Calculated properties

Formula; Space group; Method; Remark; Result
cubic KBr(100)/cubic AgBr(100); -; r2SCAN+rVV10; -; "work of separation 0.312 J/m²; shortest distance across 2.85 Å; interface dipole -0.767 eV"
P42/nmc Zn3P2(101) on P63/mmc SrIn2P2(0001); -; r2SCAN+rVV10; -; "work of separation 1.01 J/m²; shortest distance across 2.57 Å; interface dipole 0.0327 eV"
scandium hafnium carbide (Sc5HfC4); C2/m; r²SCAN; -; volume 15.5 Å³ per atom
tetragonal TaO2(100)/rhombohedral Al2O3(01-12), fit 2; -; r2SCAN+rVV10; -; "shortest distance across 1.74 Å; interface dipole 1.17 eV"
Fddd BaAu2P4(011) on P63/mmc WSe2(0001); -; r2SCAN+rVV10 with HSE06 band edges; -; "valence offset (film less substrate) 0.444 eV; conduction offset (film less substrate) -0.205 eV"
orthorhombic perovskite YScO3(100)/monoclinic ZrSe3(001) interface; -; r2SCAN+rVV10 with HSE06 band edges; -; "valence offset (film less substrate) -1.27 eV; conduction offset (film less substrate) 4.09 eV"
Ga2AsSb(110)/Ti2AlC interface; -; r2SCAN with HSE06 band edges; "this method failed a lab check: a barrier's change between two contacts on one III–V crystal; this method failed a lab check: a barrier's change between two nitrides or other such compounds on Si or Ge"; "electron barrier 0.0134 eV; hole barrier 0.398 eV"
Ni(111) on Na2O(110); -; r2SCAN+rVV10; this method failed a lab check: a work of adhesion's change between two substrates; "work of separation 1.23 J/m²; work of adhesion (at most twice the metal's surface energy) 1.23 J/m²; contact angle 120 degrees"